Compound & Space group & Functional & Phonon-limited TCR at 300 K (r2SCAN, including any SOC correction) [% per K] \\
\hline
Ni3Ti-type HfPd$_{3}$ & - & Ziman's formula (on r2SCAN's electron-phonon coupling, with PBEsol's spin-orbit correction) & 0.356 \\
YAu2Al & P63/mmc & Ziman's formula (on r2SCAN's electron-phonon coupling, with PBEsol's spin-orbit correction) & 0.352 \\
Hf$_{2}$Mo$_{2}$C$_{3}$ & C2/m & Ziman's formula (on r2SCAN's electron-phonon coupling, with PBEsol's spin-orbit correction) & 0.427 \\
Ta5B6 & Cmmm & Ziman's formula (on r2SCAN's electron-phonon coupling, with PBEsol's spin-orbit correction) & 0.439 \\
CaPt$_{2}$Au$_{4}$ & I4/mmm & Ziman's formula (on r2SCAN's electron-phonon coupling, with PBEsol's spin-orbit correction) & 0.341 \\
HfAs & P2$_{1}$3 & Ziman's formula (on r2SCAN's electron-phonon coupling, with PBEsol's spin-orbit correction) & 0.359 \\
rocksalt ScSb & Fm$\bar{3}$m & Ziman's formula (on r2SCAN's electron-phonon coupling, with PBEsol's spin-orbit correction) & 0.373 \\
OsGa & Pm$\bar{3}$m & Ziman's formula (on r2SCAN's electron-phonon coupling, with PBEsol's spin-orbit correction) & 0.346 \\